| compound | symmetry | case | functional | strain energy [meV per atom] | average of the two in-plane principal stresses (tension taken as positive) [GPa] |
|---|---|---|---|---|---|
| Sr₃RuFe₂O₉ | P-3m1, no. 164 | (11-20) biaxial strain, ε = -1% | PET-OMat-S (machine-learned potential) | 1.943 | -2.566 |